According to r2SCAN, Re₃B [Cmcm, orthorhombic] (remark: not checked against measurements; the lattice has imaginary phonons at 295 K in one or more functionals) has a Re s contribution to the projected density of states at the Fermi level of 1 %, a Re p contribution to the projected density of states at the Fermi level of 1 %, a Re d-orbital share of the PDOS at EF of 92 %, a B s contribution to the projected density of states at the Fermi level of 1 % and a B p contribution to the projected density of states at the Fermi level of 4 %. According to r²SCAN+rVV10//rev-vdW-DF2, the CH₃CH₂C(C)O + O → CH₃CHC(C)O + OH reaction with all species adsorbed on Ru(101̄5) (remark: the same calculation in rev-vdW-DF2 missed its lab check) has an activation energy Ea (reference: reactants adsorbed separately) of 1.49 eV. At the r²SCAN+rVV10 level, a surface O atom (bonded to 2 Al, and to Si of the adsorbate; accepting an H bond from O; level with the adsorbate-free surface's top heavy atom) beside the adsorbed product of the step O-H* + Si2Cl6 → O-Si(SiCl3)Cl2* + HCl (SiCl3 = trichlorosilyl) on hydroxylated α-Al2O3(0001), with 15.3 bridging OH per nm² (coverage 0.73 per nm²) (remark: the product may have lower forms) shows a min. O-Al bond distance of 1.84 Å, an O-Al bond length (max) of 1.94 Å, a bond length between surface O and adsorbate Si of 1.70 Å and an acceptor···H separation in the H bond accepted from O–H of 2.21 Å. According to B2GP-PLYP-D3(BJ)//ωB97X-D3(BJ), the vapor-phase elimination of atomic I from CClI to give CCl (remark: not checked against measurements) has a bond dissociation energy at 0 K of 1.88 eV. According to r²SCAN-D4/SMD//B3LYP-D4, the H₂SO₄-assisted Si-O hydrolysis step in aqueous etching of SiO₂ (modeled by the SiF₃-OSiH₃ cluster) (microsolvated by 3 additional H2O, c(preassociated etchant) = 1 mol/L, associative path) (remark: this method missed its lab check) has a free energy of activation ΔG_act (25 °C, max. rise from reactants or any prior minimum) of 46.5 kJ mol⁻¹ and a log10 of the reaction rate per bond in 1/s from the Eyring equation at 25 °C with the preassociated etchant complex at 1 M of 4.6. At the r²SCAN-D4//ωB97X-D3(BJ) level, the gas-phase dissociative ionization e⁻ + ReO2F → ReOF + O⁺ + 2 e⁻ (remark: not checked against measurements) shows a thermochemical threshold Eth(0 K) of 20.83 eV. At the r2SCAN level, interstitial H near the interface of amorphous HfO2 on amorphous InGaZn4O7 (1.8 Å into the amorphous HfO2 from interface 1, bonded to 1 O at charge +1, bonded to 1 Ga + 1 Zn at charge -1) (remark: one site in one model; shallow levels aren't counted) shows a thermodynamically stable charge state for all Fermi levels in the gap of amorphous InGaZn₄O₇ of 1 e. According to LDA, Be-substituted rutile TiO₂ (12-f.u. supercell, 1 Be_Ti, 1 oxygen vacancy) (lowest-energy configuration found, relaxed to zero stress, space group P1, parent rutile axes with a ≤ b) (remark: the same calculation in PBEsol on the r2SCAN+rVV10 structure missed its lab check) has an electronic dielectric constant along a of 6.48, an optical dielectric constant along the b axis of 6.46 and an electronic (ion-clamped) permittivity along c of 7.62. According to RPBE//rev-vdW-DF2, the reaction Si2H6* → 2 SiH3* on Rh(111) precovered with 9.9 Si per nm² (1.01 nm² cell) has a reverse reaction barrier with respect to separately adsorbed products of 1.88 eV and a transition-state energy referenced to the vapour-phase reactant of 0.93 eV. At the r²SCAN on r²SCAN+rVV10 geometries level, a Cl atom (bonded to Ta; Cl-Ta 2.32 Å; one of 4 alike) of intact adsorbed TaCl5 on Si(100)-(2×1), with one H on each dimer atom (coverage 0.85 per nm²) shows a ground-state QTAIM charge of Cl of -0.54 e, a final-state Bader charge of Cl, including the core-hole charge of 0.08 e and a core-hole-induced increase in the adsorbate's Bader electron count (overestimates CT) of 0.15. At the r2SCAN level, an extra Ru atom in amorphous Ru70Ta30 (relaxed from the largest voids, mean over sites) (remark: a learned potential made the glass) shows an atoms-in-molecules (AIM) charge on Ru in its relaxed site of -0.60 e, a Bader volume of Ru at rest of 15.9 Å3, a magnetic moment of Ru at rest of 0.0 Bohr magnetons and a separation of the ruthenium atom from its closest neighbor in the relaxed state of 2.50 Å. At the PBE0-D3(BJ) level, the gas-phase reaction TaCl4(NMe2) → TaHCl4 + MeN=CH2 shows a modulus of the imaginary harmonic frequency of the transition structure of 356 cm^-1, a C···H separation in the TS structure for the bond undergoing scission of 1.928 Å, a Ta···N separation in the TS structure for the bond undergoing scission of 2.269 Å and an interatomic distance between tantalum and hydrogen in the transition state, for the bond that forms of 1.810 Å. According to r²SCAN+rVV10//rev-vdW-DF2, H₂O* → OH* + H* on the Mo/N-terminated β-Mo₂N(001) surface (remark: not checked against measurements) has a ΔE_rxn (species adsorbed separately) of -0.67 eV. At the transition-state theory on r²SCAN-D4//PBE0-D3(BJ) level, the gas-phase reaction Cu(dmap)2 + H2 → CuH(dmap) + Hdmap (dmap: 1-dimethylamino-2-propoxo) (remark: not checked against measurements; the saddle lies below the separated products; oxidative addition wasn't searched) shows a log10 of the pseudo-first-order rate constant in s⁻¹ at 100 Pa of co-reactant and 200 °C of -7.0, a log10 of the pseudo-first-order rate constant in s⁻¹ at 100 Pa of co-reactant and 300 °C of -5.1 and a log10 of the pseudo-first-order rate constant in s⁻¹ at 100 Pa of co-reactant and 400 °C of -3.8. According to rev-vdW-DF2, the reaction Ir(CH2CHCH2)3(g) + AlCl3(g) + 3 H2(g) → IrAl(s) + 9/2 C2H4(g) + 3 HCl(g) (remark: this method missed its lab check, putting depositions too far uphill) has a reaction energy from total electronic energies of 0.99 eV, a ΔG_rxn (200 °C, each gas at 1 bar) of -1.08 eV, a ΔG_rxn (300 °C, each gas at 1 bar) of -1.52 eV and a ΔG_rxn (400 °C, each gas at 1 bar) of -1.96 eV. At the r²SCAN on HSE06 geometries level, B on C's site next to interstitial C in 4H-SiC [P63mc] (4H polytype, charge 0, spin 1/2, on the quasi-cubic site of C, about Cs symmetry, nucleus: Si with 3 C at 1.86 to 1.87 Å and 1 B at 1.87 Å, 2.88 Å from the atom with the most spin) (remark: this charge is never the stable one) shows a local spin population from Voronoi analysis of 0.063 electrons. According to PBE0-D3(BJ)/SMD//B3LYP-D4, the aqueous oxidation of the Si-Si bond of Si(SiH3)2F-SiH3 (a cluster model of silicon) by HO2⁻ (3 further explicit waters, etchant at 1 mol/L, multistep oxidation) (remark: this method missed its lab check; rough, as its top isn't a saddle) has a Gibbs free energy barrier at 25 °C (largest rise from the reactants or any preceding minimum, including off-path minima) of 31.4 kJ mol⁻¹ and a log10 of the per-bond transition state theory rate in s⁻¹ at 25 °C in 1 M etchant of 7.3. At the rev-vdW-DF2//r²SCAN+rVV10 level, the reaction O-H* + Ta(NMe2)5 → O-Ta(NMe2)4* + HNMe2 (Ta(NMe2)5 = pentakis(dimethylamido)tantalum) on O-terminated TiN(111) with 1 ML O on the sites of the next N layer and H on 1/3 of the O atoms (0.93 nm² supercell) (remark: r2SCAN+rVV10 missed its lab check on barriers; from a constrained structure, not a true saddle) shows an activation energy from the adsorbed state of 1.51 eV and an energy of the transition state with respect to the separated reactants of 0.57 eV. At the r2SCAN level, an O atom (bonded to 1 Ga and 3 Zn; 2.96 Å from the defect) at an O vacancy holding one H (charge -1; as H on metal; the missing O was bonded to 2 Ga and 2 Zn; nearest metals Ga at 1.3 Å, Zn at 1.8 Å, Zn at 2.1 Å, Zn at 3.2 Å and Zn at 3.4 Å) in amorphous GaZnO_x (Ga/Zn = 1/1) (remark: such values missed their lab check; a learned potential made the glass; metals trap two of the electrons, and in HSE06 such forms are almost never as stable as charge +1) shows a NQCC C_Q for ¹⁷O of 2.73 MHz and an EFG tensor asymmetry of 0.41. According to r2SCAN, interstitial O₂ in an amorphous In–Ga–Zn oxide with atomic ratio In:Ga:Zn = 3:1:1 (void-adjacent site where it sits as triplet O₂ in charge state 0, neither O bonded to a metal) (remark: a learned potential made the glass; not checked against measurements, and a related check on crystals missed; one site in one model; in a larger cell the conduction band may take its electrons) has an effective U of the defect of -0.03 eV. According to r2SCAN, the silicon–oxygen complex (Si_Ga–Oᵢ) in InGaZnO₄ (IGZO) [P2/m, monoclinic] (ordered cation sublattice, most stable configuration taken separately for each charge state) (remark: not checked against measurements) has a (+/-) charge transition level above the VBM of 1.05 eV, a shift per unit pressure of the (+1/-1) defect level measured from the valence band edge, ET − EV of -13 meV/GPa and a d[EC − ε(+1/-1)]/dP of 33 meV/GPa. At the PBEsol + defect scattering theory level, nickel at the aluminum position in RhAl (rhodium aluminide) [Pm3̄m, cubic] (remark: not checked against measurements; may not be converged with the cell's size; it's magnetic in only some functionals) shows a residual resistivity increase per at.% of defects, dilute limit of 11.6 μΩ cm per at.%. According to r²SCAN-D4//ωB97X-D3(BJ), the polar dissociation of an isolated SiBr₄ molecule to SiBr₃⁺ and Br⁻ by electron impact (remark: not checked against measurements) has a thermochemical threshold Eth(0 K) of 8.03 eV. At the B2GP-PLYP-D3(BJ)//ωB97X-D3(BJ) level, electron-impact dissociative attachment of SnHBr₃ gas forming SnHBr₂ and Br⁻ (remark: not checked against measurements) shows a thermochemical threshold Eth(0 K) of -0.09 eV. According to one-shot HSE06 on r²SCAN+rVV10 orbitals and geometries, a freestanding (211)-oriented antipolar Pbca Hf₀.₅Zr₀.₅O₂ thin film with a thickness of 5 cation layers (pristine surface, alternating planes of hafnium and zirconium, indexed using lattice parameters 10.0, 5.2 and 5.1 Å) (remark: not checked against measurements; the k-mesh can miss a band edge) has an ionization energy (IE) on the side with the higher vacuum energy of 7.82 eV, an E_vac − E_VBM at the surface with the lower E_vac of 7.77 eV, an electron affinity Eea of the termination with the higher vacuum energy of 2.53 eV, an EEA on the low-vacuum-level side of the slab of 2.48 eV and a calculated energy band gap (counting any surface states) of 5.29 eV. At the r²SCAN + T-matrix and Boltzmann transport level, carbon at the magnesium position in MgO (magnesium oxide) (off-centre C configuration, q = +2, n_def = 1 × 10^20 cm^-3, phonon–electron scattering omitted) (remark: this method missed its lab check on dopants that give free carriers; the defect's scattering is probably a little low) shows a kL (T = 300 K, boundary scattering length 20 nm) of 14.3 W m⁻¹ K⁻¹, a kL (T = 300 K, boundary scattering length 100 nm) of 21.1 W m⁻¹ K⁻¹ and a kL (T = 300 K, boundary scattering length 1000 nm) of 28.3 W m⁻¹ K⁻¹. According to PBE0-D3(BJ)//ωB97X-D3(BJ), F atom elimination from OsOF₄ upon gas-phase electron capture to leave the OsOF₃⁻ anion (remark: not checked against measurements) has a thermochemical threshold Eth(0 K) of 0.36 eV. According to scalar-relativistic r²SCAN, an isolated neutral He–Ga atom pair (lowest-lying state found, unrestricted orbitals) has an expectation value of S² at a separation of 1.3 Å of 0.76, an expectation value of S² at a separation of 1.4 Å of 0.76, an expectation value of S² at a separation of 1.5 Å of 0.76, an expectation value of S² at a separation of 1.6 Å of 0.76, an expectation value of S² at a separation of 1.8 Å of 0.76 and an expectation value of S² at a separation of 2 Å of 0.76. At the HSE06 on r²SCAN geometries level, an O atom (bonded to 2 Ga and 1 Zn; 2.53 Å from the defect) at an O vacancy holding one H (charge -1; as H on metal; the missing O was bonded to 3 Ga; nearest metals Ga at 1.6 Å, Ga at 1.8 Å, Ga at 2.1 Å, Ga at 3.4 Å and Ga at 3.6 Å) in amorphous In-Ga-Zn-O (In:Ga:Zn = 1:3:2) (remark: such values missed their lab check; a learned potential made the glass; metals trap two of the electrons, and in HSE06 such forms are almost never as stable as charge +1) shows a NQCC C_Q for ¹⁷O of 6.39 MHz. According to HSE06 on r²SCAN geometries, a Zn atom (bonded to 4 O; 3.46 Å from the defect) at an O vacancy holding one H (charge +1; as H on metal; the missing O was bonded to 2 In and 2 Zn; nearest metals Zn at 1.9 Å, In at 2.1 Å, In at 2.3 Å, Zn at 2.9 Å and Zn at 3.5 Å) in amorphous InZnO_x (In/Zn = 1/2) (remark: such values missed their lab check; a learned potential made the glass) has a QCC C_Q for Zn-67 of 28.5 MHz. According to r2SCAN, the boron–nitrogen complex (B_C–N_C) in C (carbon) [Fd3̄m, cubic] (net charge 0 e) (remark: such values missed their lab check) has an initial-state C 1s BE shift vs. the perfect crystal (avg. of 3 atoms, 1.9 Å from defect center) of 1.28 eV, an initial-state C 1s BE shift vs. the perfect crystal (avg. of 3 atoms, 2.0 Å from defect center) of -1.34 eV, an initial-state C 1s BE shift vs. the perfect crystal (avg. of 2 atoms, 2.6 Å from defect center) of 0.20 eV, an initial-state C 1s core-level binding energy shift relative to the pristine crystal, averaged over 3 atoms at 3.2 Å from the defect center (lower value of 2 inequivalent site types at that distance) of -0.26 eV and an initial-state ΔEB(C 1s) w.r.t. perfect crystal (avg. of 3 atoms at r = 3.2 Å from defect center, higher-valued of 2 site types at this r) of 0.26 eV. According to PBE0-D3(BJ)//ωB97X-D3(BJ), the gas-phase dissociative electron attachment e⁻ + Si(nPr)(OMe) → Si(nPr)⁻ + OCH3 (remark: not checked against measurements) has a thermochemical threshold Eth(0 K) of 3.47 eV.